tetragonal Br2Cl5Cu2Rb3 (No. 139) by r2SCAN+U+rVV10 -> occupation n_4p per Rb atom 6.0, occupied Rb 4p band center relative to the Fermi level -9.29 eV, occupation n_3d per Cu atom 9.5, occupied Cu 3d band center relative to the Fermi level -3.37 eV, occupation n_4p per Br atom 5.6, occupied Br 4p band center relative to the Fermi level -1.69 eV